DFT results

PBEsol run on Ti2TaVC4 in C2/m finished: a = 10.09 Å, length of lattice vector b = 3.044 Å, lattice constant c = 5.257 Å, volumetric mass density = 7.844 g/cm^3, average nearest-neighbor distance = 2.128 Å, lattice angle β of the conventional cell = 99.87 °
LDA run on CaLaAuSi3 in Amm2, (001) plane strained biaxially by -1.5% finished: average in-plane normal stress (+ tensile, − compressive) = -2.198 GPa
PBE+D3(BJ) run on Nb2SSe2Te in P3m1, (0001) plane strained biaxially by -0.5% finished: mean atomic volume = 21.4 Å^3/atom
PBEsol run on Ga2AlAs3 in P3m1 finished: hole effective mass m_h* harmonically averaged over directions = 0.112 m_e
LAK run on Ca2HgSb in Fm-3m finished: average DOS within approximately ±0.2 eV of the Fermi level = 0.710 states/eV per atom, Fermi velocity averaged over the Fermi surface = 5.830 10⁵ m/s
LDA run on Li6CuZn in P-6m2 finished: lowest optical-branch frequency at the BZ center (negative for an imaginary mode) = 73.33 cm⁻¹
PET-OMat-S (machine-learned potential) run on ZrNbSi2 in Immm finished: enthalpy of formation = -0.45 eV atom⁻¹
PBE run on Pr3InC in Pm-3m finished: average DOS within approximately ±0.2 eV of the Fermi level = 3.952 states/eV per atom, degree of spin polarisation around E_F = 84.89 %, largest on-site spin moment = 1.889 Bohr magnetons
PET-MAD-S 1.6 (machine-learned potential) run on Ge3Si3N8 in Imm2, (001) plane strained biaxially by +3% finished: mean atomic volume = 9.4 Å^3/atom
PBEsol run on MnFeSn in P63/mmc finished: net spin moment = 1.39 μB/atom
PBE+D3(BJ) run on W4Se7Te in Cm, +2.4% biaxial (100) strain at constant perpendicular cell length finished: computed band-gap energy = 0.77 eV
WC run on Zn6SnPbO2 in Fm-3m finished: average DOS within approximately ±0.2 eV of the Fermi level = 0.363 states/eV per atom
SevenNet-0 (machine-learned potential) run on HfSeTe, 2D sheet, biaxial in-plane strain ε = +4.8% finished: energy relative to the unstrained structure = 26.04 meV per atom, mean normal membrane stress (tension positive) = 1.847 N/m
PBEsol run on W3AlC2 in P63/mmc finished: volumetric mass density = 13.57 g/cm^3, average nearest-neighbor distance = 2.227 Å, a = 3.033 Å, lattice constant c = 18.51 Å, mean first-shell distance at the W site = 2.136 Å
LDA run on Nb3AsP2 in Cc finished: mean atomic volume = 15.8 Å^3/atom
PBEsol run on Pd2GeSi in P21, (001) plane strained biaxially by -1.2% finished: a = 4.904 Å, length of lattice vector b = 4.662 Å, lattice constant c = 5.257 Å, volumetric mass density = 8.712 g/cm^3, average nearest-neighbor distance = 2.470 Å, shortest bond length from Pd to its first coordination sphere = 2.415 Å
SevenNet-0 (machine-learned potential) run on monoclinic ZrO2 in P21/c, [001] axis strained uniaxially by +2% finished: energy relative to the unstrained structure = 2.521 meV per atom, uniaxial stress σ (positive in tension) = 3.396 GPa
PBE+D3(BJ) run on W3NbS4Te4 in Pm, (010) plane strained biaxially by -2.4% finished: average DOS within approximately ±0.4 eV of the Fermi level = 0.333 states/eV per atom, energy relative to the unstrained structure = 8.449 meV per atom, average in-plane normal stress (+ tensile, − compressive) = -2.869 GPa
PBE run on TiGe3O8 in C2/m finished: Ti-site bond length averaged over the 6 nearest neighbours = 1.966 Å
PBE run on HfTiSi2 in Pmc21, (001) plane strained biaxially by -1% finished: computed band-gap energy = 0.00 eV
PBE run on hexagonal ZnS, B4-type starting model finished: computed min. direct gap = 2.292 eV [expt.: band gap 3.91 eV (2H, 2 K, gap at Gamma)]
PBE run on Ag5CuSn2 in Pm, (001) plane strained biaxially by +3% finished: a = 5.288 Å, length of lattice vector b = 4.939 Å, lattice constant c = 5.841 Å, volumetric mass density = 9.148 g/cm^3, average nearest-neighbor distance = 2.889 Å, shortest bond length from Ag to its first coordination sphere = 2.871 Å
PBE run on PbSrTi2O6 in P4mm (remark: doubtful) finished: electron effective mass = 0.71 m_e
r2SCAN run on HgZnTe2 in R3m, sheared by +3% between the [1-100] and [0001] axes finished: average nearest-neighbor distance = 2.712 Å, shortest bond length from Hg to its first coordination sphere = 2.801 Å, d_max from Hg to its first coordination shell = 2.825 Å